Computed values

formula, case, method, remark, result
the reaction Al(CH3O)(CH3)* → Al(CH3O)* + CH3* on Al-terminated Al3Ta(110), -, rev-vdW-DF2, -, "Al–C distance in the transition state, breaking bond 2.55 angstrom; ν‡ (magnitude of the imaginary frequency, fixed slab) 89 cm^-1; Bader charge on the adsorbate in the transition state (net) -0.76 e; E_ZPE(TS) − E_ZPE(IS) -0.03 eV"
AlH(CH₃)₂F* → AlH(CH₃)F* + CH₃* reaction on aluminum-terminated γ-TiAl(110), -, rev-vdW-DF2, further bonds break past the saddle, "Al–C distance in the transition state, breaking bond 2.50 angstrom; ν‡ (magnitude of the imaginary frequency, fixed slab) 103 cm^-1; Bader charge on the adsorbate in the transition state (net) -1.73 e; E_ZPE(TS) − E_ZPE(IS) 0.02 eV"
the reaction Al(iPr-amd)(C2H5)* → Al(iPr-amd)* + C2H5* on Al-terminated θ-CuAl2(001), "iPr-amd: N,N'-diisopropylacetamidinate", rev-vdW-DF2, the saddle has no imaginary mode on a rigid slab, "Al–C distance in the transition state, breaking bond 2.30 angstrom; Bader charge on the adsorbate in the transition state (net) -1.62 e; E_ZPE(TS) − E_ZPE(IS) -0.04 eV"
the reaction Al(CH3CH(CH2)CH3)* → Al* + CH3CH(CH2)CH3* on Al/Rh-terminated RhAl(110), -, rev-vdW-DF2, -, "Al–C distance in the transition state, breaking bond 2.64 angstrom; ν‡ (magnitude of the imaginary frequency, fixed slab) 113 cm^-1; Bader charge on the adsorbate in the transition state (net) 0.41 e; E_ZPE(TS) − E_ZPE(IS) -0.07 eV"
reaction Al(EtCp)Cl2* → AlCl2* + (EtCp)* on Al-terminated RuAl(100), -, rev-vdW-DF2, -, "Al–C distance in the transition state, breaking bond 2.85 angstrom; ν‡ (magnitude of the imaginary frequency, fixed slab) 68 cm^-1; Bader charge on the adsorbate in the transition state (net) -0.77 e; E_ZPE(TS) − E_ZPE(IS) 0.03 eV"
reaction Al(Cp)* → Al* + (Cp)* on Al/Ni-terminated NiAl(110), -, rev-vdW-DF2, -, "Al–C distance in the transition state, breaking bond 3.32 angstrom; ν‡ (magnitude of the imaginary frequency, fixed slab) 80 cm^-1; Bader charge on the adsorbate in the transition state (net) 0.17 e; E_ZPE(TS) − E_ZPE(IS) -0.09 eV"